ωB97M-V//ωB97X-D3(BJ) run on dissociative electron ionisation of an isolated W(NH2)2 molecule into W(NH2)⁺, neutral NH2 and 2 outgoing electrons (remark: not checked against measurements; a ground state's spin is unsure) finished: thermodynamic threshold (T = 0 K) = 10.82 eV
ωB97M-V//ωB97X-D3(BJ) run on gas-phase dissociative electron attachment e⁻ + SbH(NHMe)2 → SbH(NHMe) + NHMe⁻ (remark: not checked against measurements) finished: thermodynamic threshold (T = 0 K) = 2.04 eV
ωB97M-V//ωB97X-D3(BJ) run on gas-phase ion-pair formation e⁻ + MgCp(NCO) → Mg(NCO)⁺ + Cp⁻ + e⁻ (remark: not checked against measurements) finished: thermodynamic threshold (T = 0 K) = 9.55 eV
ωB97M-V//ωB97X-D3(BJ) run on dissociative electron ionisation of an isolated SnH3(SiH3) molecule into SnH3⁺, neutral SiH3 and 2 outgoing electrons (remark: not checked against measurements) finished: thermodynamic threshold (T = 0 K) = 10.41 eV
B2GP-PLYP-D3(BJ)//ωB97X-D3(BJ) run on dissociative electron ionisation of an isolated CF3COF molecule into CF3⁺, neutral FCO and 2 outgoing electrons, parent molecule: trifluoroacetyl fluoride (remark: this method's mean absolute error is over its lab check's limit) finished: thermodynamic threshold (T = 0 K) = 12.78 eV
ωB97M-V//ωB97X-D3(BJ) run on reaction GaH2(OH)(g) + e⁻ → GaH(OH)⁻(g) + H(g) (remark: not checked against measurements) finished: thermodynamic threshold (T = 0 K) = 1.90 eV
r2SCAN-D4//ωB97X-D3(BJ) run on gas-phase EI fragmentation SbO2F + e⁻ → [SbOF]⁺ + O + 2e⁻ (remark: not checked against measurements) finished: thermodynamic threshold (T = 0 K) = 12.51 eV
CCSD(T)//ωB97X-D3(BJ) run on dissociative ionization of gaseous Hf(OH) by electron impact yielding Hf⁺ + OH + 2 e⁻ (remark: not checked against measurements; an atom's spin-orbit lowering may be too small) finished: thermodynamic threshold (T = 0 K) = 12.17 eV
r2SCAN-D4//ωB97X-D3(BJ) run on the gas-phase dissociative ionization e⁻ + ZnMe(nBu) → Zn(nBu) + CH3⁺ + 2 e⁻ (remark: not checked against measurements) finished: thermodynamic threshold (T = 0 K) = 13.04 eV
r2SCAN-D4//ωB97X-D3(BJ) run on electron-induced loss of a singly charged oxygen cation from gas-phase MoOFCl leaving neutral MoFCl and 2 free electrons (remark: not checked against measurements) finished: thermodynamic threshold (T = 0 K) = 20.53 eV
B2GP-PLYP-D3(BJ)//ωB97X-D3(BJ) run on gas-phase dissociative electron attachment e⁻ + SiMe2Br → SiMeBr + CH3⁻ (remark: not checked against measurements) finished: thermodynamic threshold (T = 0 K) = 2.45 eV
ωB97M-V//ωB97X-D3(BJ) run on the gas-phase dissociative electron attachment e⁻ + Ge(OH)(OtBu) → Ge(OtBu)⁻ + OH (remark: not checked against measurements) finished: thermodynamic threshold (T = 0 K) = 3.90 eV